We ran HSE06@PBE on the (0001) facet of β-Si$_{3}$N$_{4}$ (slab thickness = 7.3 Å) and found that its calculated bandgap energy is 3.27 eV. Experimentally, bulk Si3N4 (amorphous) has a band gap of 5.0 eV (stoichiometric).

When Sr$_{2}$HfTiO$_{6}$ (I4/m) is calculated with PBE (remark: doubtful), the hole effective mass m$_{h}$* harmonically averaged over directions is 1.822 m_0.

When a neutral Si antisite on the Sn site (site 2 of 3) in Sn$_{3}$GeSi$_{2}$N$_{8}$ (Pm) (28-atom supercell) is calculated with PBEsol, the mean outward displacement of first-shell atoms from the defect site is -0.233 Å and the greatest distance moved by any host atom is 0.290 Å.

We ran PBE on the (100) facet of HfTiO$_{4}$ (P-42$_{1}$m) (slab thickness = 9.5 Å) and found that its specific surface energy is 0.82 J m⁻².

We ran SevenNet-0 (machine-learned potential) on In substituting for Si in Na2CdSiO4 (C2221) (1 in 4) and found that its substitutional energy is 6.69 eV.

We ran PBE on Ti$_{2}$GeSi$_{3}$ (C2) and found that its density of electronic states g(E) within roughly 0.2 eV on either side of the Fermi level is 0.370 states/eV per atom.

When a neutral Ta antisite on the Pb site in Pb$_{2}$ScTaO$_{6}$ (Amm2) (vs. pure elements, 30 atoms/cell) is calculated with PET-OMat-S (machine-learned potential), the formation enthalpy is 0.98 eV.

When the (10-10) facet of hexagonal ZnS (slab thickness = 6.6 Å) is calculated with HSE06@PBE, the calculated direct band gap is 3.579 eV. Experiment gives bulk ZnS (2H, P63mc) a band gap of 3.91 eV (2 K, gap at Gamma).